Calculated properties

[r²SCAN] W3B(111) [Cmcm, #63]: work function = 5.0 eV
[PBE] SrAu2Si2(112) [I4/mmm, #139]: work function = 4.0 eV